DFT results

crystal; case; method; result
the first transition state in the aqueous cleavage of the Ge-Te bond of GeH2(OH)-TeGeH3 (a cluster model of GeTe) by HF; "3 further explicit waters, etchant at 1 mol/L, associative path; at this point: Ge-F forms and 2 H transfers"; ωB97M-V/SMD//B3LYP-D4; "Wiberg bond index of the Ge–Te bond to the leaving group 0.77; net atomic charge of the germanium centre from intrinsic atomic orbitals 0.88 e; leaving-tellurium IAO charge -0.38 e; Wiberg bond index of the forming Ge–F bond 0.26"
third intermediate in the aqueous oxidation of the Ge-Te bond of GeH2(OH)-TeGeH3 (a cluster model of GeTe) by H2O2; "3 further explicit waters, etchant at 1 mol/L, multistep oxidation; at this point: with the bond whole after the oxidant has split"; ωB97M-V/SMD//B3LYP-D4; "Wiberg bond index of the Ge–Te bond to the leaving group 0.75; net atomic charge of the germanium centre from intrinsic atomic orbitals 0.81 e; leaving-tellurium IAO charge 0.83 e"